## non-crystalline Ga-Zn oxide of metal composition Ga:Zn = 2:1, O atom (bonded to 2 Ga and 1 Zn; 3.93 Å from the defect) at interstitial H (charge -1; as a hydroxyl; nearest metals Ga at 2.3 Å, Zn at 2.4 Å, Ga at 2.5 Å, Ga at 2.5 Å and Zn at 2.7 Å)
HSE06 on r2SCAN geometries results
remark: such values missed their lab check; a learned potential made the glass; metals trap two of the electrons; includes a lasting rearrangement of the glass
¹⁷O quadrupole coupling constant (C_Q): 5.95 MHz

## near-interface As dangling bond back-bonded to one Al, one Ga and one In in Al₂O₃/As-terminated In₀.₅Ga₀.₅As(001), 1.0 Å into the In0.5Ga0.5As from interface 2, the lower As-terminated (001) face of In0.5Ga0.5As against Al2O3, total charge 0, reaction: As-H → bare As + H on a nearby anion
HISS results
remark: one path at one site in one model; may include a change elsewhere in the stack; not checked against measurements
energy of reaction (final minus initial state): 0.35 eV

## Ti2AlN in P63/mmc, MAX-phase structure, in tension along [10-10], other stresses relaxed
DFT-PBEsol results
Cauchy stress at 30% tensile strain: 25.6 GPa

## amorphous InGaZnO₄ surface with 6.9 OH groups per nm², gain peak (mostly the O-H stretch of OH bonded to Ga) in the infrared difference spectrum (after less before, reacting groups only, field normal to the surface, 20 cm-1 line width) of the step O-AlCl2* + H2O → O-AlCl(OH)* + HCl (earlier: AlCl3 monomer binds at O-H and loses Cl as HCl), supercell cross-section 1.2 nm²
r2SCAN+rVV10 results
remark: not checked against measurements; one small patch, and a learned potential made the glass; noisy force constants; the product may have lower forms
IR intensity gained per cell (single-line equivalent at equal height): 5.0 km/mol